Calculated properties

Task: estimate the HSE06-D3(BJ)//r²SCAN+rVV10 result for the reaction O-H* + Hf(NMe2)4 → O-Hf(NMe2)3* + HNMe2 (Hf(NMe2)4 = tetrakis(dimethylamido)hafnium) at a full inhibitor layer of butyltrihydroxysilane (bound by Si(nBu)(OH)3 + H* → SiC4H11O2* + H2O; 2.8 per nm²), less one molecule per cell, on a-SiO2 with a surface OH coverage of 4.1 per nm² (1.45 nm² periodic slab model) (remark: not checked against measurements; from a constrained structure, not a true saddle; one patch of a glass that a learned potential made; the slab has a lower form).
Answer: transition-state energy relative to the separated reactants -1.47 eV